Simulation summary

1. Mo(C6H6)2 adsorbed on Si(100)-(2×1), with one Cl on each dimer atom, coverage 0.85 per nm², intact: HSE06-D3//r2SCAN+rVV10 (remark: not checked against measurements; the program warned about an electronic state; the gap nearly closes, so it's sensitive to the cell and method) adsorption energy (negative if bound) -0.80 eV
2. acetylacetone (enol) adsorbed on TiN(111), with a full layer of O in the places of the next N, coverage 1.08 per nm², intact: RPA@PBEsol//r2SCAN+rVV10 (remark: not checked against measurements; an idealized termination; at best metastable, as a reacted form is lower in r2SCAN+rVV10; a bond of the surface opens) adsorption energy (negative if bound) -0.80 eV
3. HNMe2 adsorbed on chlorinated rutile TiO2(110), with 2.6 terminal Cl and 2.6 bridging Cl per nm², coverage 0.87 per nm², intact: RPBE-D3//r2SCAN+rVV10 (remark: not checked against measurements; depends on the slab's thickness) adsorption energy (negative if bound) -1.44 eV
4. MoF₆ adsorbate on a hydroxylated α-Al₂O₃(0001) surface with a bridging OH coverage of 15.3 per nm², coverage 0.73 per nm², intact: RPA@PBEsol//r2SCAN+rVV10 (remark: not checked against measurements; a bond of the surface opens) adsorption energy (negative if bound) -0.40 eV
5. B2H6 adsorbed on Si0.5Ge0.5(100)-(2×1), with one Cl on each dimer atom, coverage 0.82 per nm², intact: HSE06-D3//r2SCAN+rVV10 (remark: not checked against measurements; one random arrangement of the alloy) adsorption energy (negative if bound) -0.21 eV
6. W(CO)₆ adsorbed on hydroxylated m-HfO₂(1̄11), 2.3 terminal + 2.3 bridging OH nm⁻², coverage 0.76 per nm², intact: RPBE-D3//r2SCAN+rVV10 (remark: not checked against measurements; a bond of the surface opens) adsorption energy (negative if bound) -0.42 eV
7. CH₂F₂/α-quartz SiO₂(0001), geminal silanol density 9.7 nm⁻², coverage 0.70 per nm², intact: ωB97M-V//r2SCAN+rVV10 (remark: the same calculation in r2SCAN+rVV10 missed its lab check) adsorption energy (negative if bound) -0.27 eV
8. AlEt3 adsorbed on bare NiAl(110), coverage 1.08 per nm², intact: r2SCAN+rVV10 (remark: this method missed its lab check; counts from the monomer, though the vapour can be largely dimers) adsorption energy (negative if bound) -1.36 eV
9. AlEt3 adsorbed on Ru(0001), with a quarter layer of O in hcp hollows (2×2), coverage 0.99 per nm², intact: vdW-DF2 (remark: not checked against measurements; counts from the monomer, though the vapour can be largely dimers) adsorption energy (negative if bound) -1.74 eV
10. AlH3(N(CH3)3) adsorbed on Al-terminated RuAl(100) precovered with 1.9 tmm per nm², 1.07 nm² cell, tmm: trimethylenemethane: r2SCAN+rVV10//rev-vdW-DF2 (remark: the same calculation in rev-vdW-DF2 missed its lab check on clean surfaces) adsorption energy (negative if bound) -2.36 eV, change in adsorption energy from the clean surface (positive if weaker) -0.03 eV
11. MoCl₄ on Si-terminated tetragonal MoSi₂(112): RPBE//rev-vdW-DF2 (remark: the same calculation in rev-vdW-DF2 missed its lab check) adsorption energy (negative if bound) -1.16 eV, formation energy (against Mo(s), HCl(g) and H2(g)) -1.85 eV
12. NF₃ on hydroxylated rutile SnO₂(110) (4.7 terminal OH, 4.7 bridging OH per nm²), coverage 0.78 per nm², intact: ωB97M-V//r2SCAN+rVV10 (remark: not checked against measurements; depends on the slab's thickness) adsorption energy (negative if bound) -0.25 eV
13. AlEt3 adsorbed on a free monolayer of h-BN, coverage 0.74 per nm², intact: r2SCAN+rVV10 (remark: not checked against measurements; counts from the monomer, though the vapour can be largely dimers) adsorption energy (negative if bound) -0.70 eV
14. cyclo[C(CCH)CHCHCHCHCH] surface species on molybdenum (110): optB88-vdW//rev-vdW-DF2 (remark: the same calculation in rev-vdW-DF2 missed its lab check) adsorption energy (negative if bound) -5.20 eV, formation energy (against CH4(g) and H2(g)) 5.59 eV
15. BuPO3H2 adsorbed on amorphous Si2N2O with 1.7 NH2, 3.4 OH and 3.4 NH per nm², coverage 0.85 per nm², intact: ωB97M-V//r2SCAN+rVV10 (remark: not checked against measurements; one small patch, and a learned potential made the glass; the surface is metastable, as it has a lower form) adsorption energy (negative if bound) -1.53 eV
16. NF₃ adsorbed on the clean β-Ga₂O₃(010) surface, coverage 0.73 per nm², intact: RPBE-D3//r2SCAN+rVV10 (remark: not checked against measurements; the surface is metastable, as it has a lower form; at best metastable, as a reacted form is lower in r2SCAN+rVV10) adsorption energy (negative if bound) -0.13 eV
17. RhCl(CO)₂ adsorbed on the Rh(211) surface: optB88-vdW//rev-vdW-DF2 (remark: the same calculation in rev-vdW-DF2 missed its lab check; some starts fell apart, so it may be short-lived) adsorption energy (negative if bound) -4.29 eV, formation energy (against Rh(s), CH4(g), H2O(g), HCl(g) and H2(g)) 0.50 eV
18. Ir(hfac)(CO)2 adsorbed on Ir(111), hfac: hexafluoroacetylacetonate: rev-vdW-DF2 (remark: this method missed its lab check) adsorption energy (negative if bound) -2.85 eV, formation energy (against Ir(s), CH4(g), H2O(g), HF(g) and H2(g)) 11.32 eV
19. AlI adsorbed on an aluminum-terminated γ-TiAl(110) slab: RPBE//rev-vdW-DF2 (remark: the same calculation in rev-vdW-DF2 missed its lab check) adsorption energy (negative if bound) -2.11 eV, formation energy (against Al(s), HI(g) and H2(g)) -1.70 eV
20. WOF on Si-terminated tetragonal WSi₂(112): r2SCAN+rVV10//rev-vdW-DF2 (remark: the same calculation in rev-vdW-DF2 missed its lab check) adsorption energy (negative if bound) -6.12 eV, formation energy (against W(s), HF(g), H2O(g) and H2(g)) -2.01 eV
21. MoO₂Br₂ bound to the (001) face of β-Mo₂N terminated by both molybdenum and nitrogen: optB88-vdW//rev-vdW-DF2 (remark: the same calculation in rev-vdW-DF2 missed its lab check) adsorption energy (negative if bound) -5.53 eV, formation energy (against Mo(s), HBr(g), H2O(g) and H2(g)) -6.50 eV
22. Sn(NMe2)4 adsorbed on β-Si3N4(0001) with 6.0 NH2 and 6.0 NH per nm², coverage 0.67 per nm², intact: r2SCAN+rVV10 (remark: not checked against measurements) adsorption energy (negative if bound) -0.91 eV
23. (hexafluoroacetylacetonato)(vinyltrimethylsilane)copper adsorbed on bare Cu(111), coverage 0.67 per nm², intact: vdW-DF2 (remark: the same calculation in r2SCAN+rVV10 missed its lab check; partly dissociated, with a bond stretched by over 18%) adsorption energy (negative if bound) -0.96 eV
24. pyridine adsorbed on Ge(100)-(2×1), with one H on each dimer atom, coverage 0.78 per nm², intact: RPBE-D3//r2SCAN+rVV10 (remark: not checked against measurements) adsorption energy (negative if bound) -0.28 eV
25. SiH2(NEt2)2 adsorbed on fluorinated monoclinic ZrO2(-111), with 18.0 F per nm², coverage 0.75 per nm², intact: RPBE-D3//r2SCAN+rVV10 (remark: not checked against measurements; the surface is metastable, as it has a lower form; a bond of the surface opens) adsorption energy (negative if bound) -0.89 eV
26. AlMe2Cl adsorbed on fluorinated bixbyite Y2O3(111), with 3.1 bridging F per nm², coverage 0.52 per nm², intact: RPBE-D3//r2SCAN+rVV10 (remark: not checked against measurements; counts from the monomer, though the vapour can be largely dimers) adsorption energy (negative if bound) -2.50 eV